Calculated properties

| Crystal | Symmetry | System | Method | Remark | Result |
|---|---|---|---|---|---|
| tetragonal strontium rhodium iridium germanide SrRhIrGe2 | I-4m2, #119 | +1% biaxial strain in the (110) plane | PBEsol+DMFT | - | largest lasting moment of a d shell in the paramagnet 0.022 μB; largest instantaneous moment of a d shell 1.155 μB; mass enhancement of the quasiparticles 1.024 |
| Hf2VS5Te | P3m1 | on the lattice of Hf2TaS5Te | PBEsol+DMFT | - | largest lasting moment of a d shell in the paramagnet 1.192 μB; largest instantaneous moment of a d shell 1.994 μB; mass enhancement of the quasiparticles 2.075 |
| monoclinic copper(III) fluoride | C2/m, #12 | - | PBEsol+DMFT | - | largest lasting moment of a d shell in the paramagnet 1.799 μB; largest instantaneous moment of a d shell 1.846 μB |
| MnBO3 | R-3c | - | PBEsol+DMFT | - | largest lasting moment of a d shell in the paramagnet 3.898 μB; largest instantaneous moment of a d shell 3.973 μB |
| tetragonal cobalt platinum nickel germanide CoPtNi2Ge2 | P4mm, #99 | - | PBEsol+DMFT | - | largest lasting moment of a d shell in the paramagnet 0.475 μB; largest instantaneous moment of a d shell 1.457 μB; mass enhancement of the quasiparticles 1.620 |
| NiIr3Ga4 | Im-3m | - | PBEsol+DMFT | - | largest lasting moment of a d shell in the paramagnet 0.103 μB; largest instantaneous moment of a d shell 0.973 μB; mass enhancement of the quasiparticles 1.084 |
| tetragonal palladium indium fluoride PdIn2F5 | P4/mmm, #123 | +2% biaxial strain in the (001) plane, other dimensions held | PBEsol+DMFT | - | largest lasting moment of a d shell in the paramagnet 1.658 μB; largest instantaneous moment of a d shell 1.739 μB |
| Ca4CuO5 | I4/m | - | PBEsol+DMFT | - | largest lasting moment of a d shell in the paramagnet 0.929 μB; largest instantaneous moment of a d shell 0.967 μB |
| rhombohedral cobalt silver antimonide Co2AgSb4 | R-3m, #166 | - | PBEsol+DMFT | - | largest lasting moment of a d shell in the paramagnet 0.121 μB; largest instantaneous moment of a d shell 1.349 μB; mass enhancement of the quasiparticles 1.209 |
| tetragonal scandium silver chromium oxide ScAgCr2O8 | I-4m2, #119 | at 12 GPa | PBEsol+DMFT | - | largest lasting moment of a d shell in the paramagnet 0.058 μB; largest instantaneous moment of a d shell 1.697 μB |
| Fe6In2SnPb3 | Imm2 | - | PBEsol+DMFT | not the ground state | largest lasting moment of a d shell in the paramagnet 1.978 μB; largest instantaneous moment of a d shell 2.413 μB |
| monoclinic nickel iron selenide NiFe2Se4 | C2/m, #12 | - | PBEsol+DMFT | - | largest lasting moment of a d shell in the paramagnet 2.004 μB; largest instantaneous moment of a d shell 2.502 μB |
| tetragonal calcium chromium oxide Ca2Cr2O5 | P4/mmm, #123 | - | PBEsol+DMFT | not the ground state | largest lasting moment of a d shell in the paramagnet 2.830 μB; largest instantaneous moment of a d shell 2.986 μB |
| trigonal barium molybdenum tungsten oxide BaMoWO6 | P-31c, #163 | - | PBEsol+DMFT | - | largest lasting moment of a d shell in the paramagnet 1.707 μB; largest instantaneous moment of a d shell 2.110 μB |
| monoclinic C10H24N2NiO6 | C2, #5 | at 1 GPa | PBEsol+DMFT | - | largest lasting moment of a d shell in the paramagnet 1.851 μB; largest instantaneous moment of a d shell 1.891 μB |
| rhombohedral Ta-W-Ti compound Ta2W3Ti2 | R-3m, #166 | - | PBEsol+DMFT | - | largest lasting moment of a d shell in the paramagnet 0.179 μB; largest instantaneous moment of a d shell 1.610 μB; mass enhancement of the quasiparticles 1.060 |
| cubic Li-Nb-Fe-Sn compound LiNbFeSn | F-43m, #216 | -0.5% biaxial strain in the (001) plane | PBEsol+DMFT | - | largest lasting moment of a d shell in the paramagnet 0.076 μB; largest instantaneous moment of a d shell 1.738 μB |
| MnB4 | Immm | +1.5% biaxial strain in the (001) plane | PBEsol+DMFT | - | largest lasting moment of a d shell in the paramagnet 0.452 μB; largest instantaneous moment of a d shell 1.806 μB; mass enhancement of the quasiparticles 1.957 |
| tetragonal lanthanum copper oxide La3Cu2O7 | I4/mmm, #139 | on the lattice of La3Pd2O7 | PBEsol+DMFT | - | largest lasting moment of a d shell in the paramagnet 0.236 μB; largest instantaneous moment of a d shell 0.947 μB; mass enhancement of the quasiparticles 1.883 |
| tetragonal Ti-Co-Al compound Ti2Co3Al | P4/mmm, #123 | - | PBEsol+DMFT | - | largest lasting moment of a d shell in the paramagnet 0.516 μB; largest instantaneous moment of a d shell 1.606 μB; mass enhancement of the quasiparticles 1.607 |
| Pt4Ni5 | I4/mmm | - | PBEsol+DMFT | - | largest lasting moment of a d shell in the paramagnet 0.352 μB; largest instantaneous moment of a d shell 1.061 μB; mass enhancement of the quasiparticles 1.746 |
| Ni3Bi | I4/mmm | - | PBEsol+DMFT | - | largest lasting moment of a d shell in the paramagnet 0.108 μB; largest instantaneous moment of a d shell 0.962 μB; mass enhancement of the quasiparticles 1.533 |
| tetragonal Cr-Ir compound Cr5Ir | P4/mmm, #123 | -1.5% biaxial strain in the (001) plane | PBEsol+DMFT | - | largest lasting moment of a d shell in the paramagnet 0.359 μB; largest instantaneous moment of a d shell 2.011 μB; mass enhancement of the quasiparticles 1.284 |
| orthorhombic nickel palladium tin oxide NiPdSn2O8 | Imm2, #44 | - | PBEsol+DMFT | - | largest lasting moment of a d shell in the paramagnet 0.044 μB; largest instantaneous moment of a d shell 1.197 μB |